DFT results

Crystal, Space group, Theory, Magnitude of the valence-band spin splitting [meV], Valence-band linear Rashba/Dresselhaus spin-splitting coefficient [eV Å], SOC-induced conduction-band spin splitting [meV], Coefficient α of the linear-in-k spin splitting in the conduction band [eV Å]
CsNaCeSe3, P21/m, r²SCAN + SOC, 0.00, 0.00, 0.00, 0.00
rubidium calcium cerium sulfide (Rb₂CaCe₂S₆), "C2/m, #12", r²SCAN + SOC, 0.00, 0.00, 0.00, 0.00